Simulation summary

DFT-PBEsol predicts that a (0001)-oriented slab of TaSi2 (about 9 Å thick, with Sn for the outermost Si) has a DOS within ~0.2 eV of EF of 0.677 states/eV per atom.

DFT (LDA) predicts that CdMnCl4 in C2/m has a magnetic moment of 0.83 μB/atom.

SevenNet-l3i5 (machine-learned potential) predicts that a neutral F_{i} center in ordered Ge0.5Si0.5O2 in C2 (36-atom cell, from the pure elements) has an E_f of -0.63 eV.

DFT-r2SCAN gives a neutral Sn_{i} center in stannite-type Cu2CoSnS4 (32-atom cell, from the pure elements) (remark: doubtful: it includes the strain energy of another functional's geometry) an E_f of 3.86 eV.

DFT-PBE predicts that Ca2Sn in P63/mmc has an E_f of -0.65 eV atom⁻¹.

DFT-PBEsol predicts that ordered Zr0.5Ti0.5O2 in Pmma has an E_f of -3.28 eV atom⁻¹. Experiment gives ZrTiO4 (Pbcn) a formation enthalpy of -2024.1 kJ/mol (298 K).

DFT-PBE predicts that a neutral V_{W} center (site 1 of 2) in TaW3Si8 in Pmmm (24-atom cell) has an average outward movement of the atoms coordinating the defect site of -0.046 angstrom and a max. displacement of host atoms of 0.061 angstrom.

r2SCAN+rVV10 predicts that an anti-K2NiF4-type Ca4P2O(100) slab (9.0 Å film) has an electron affinity of 2.04 eV.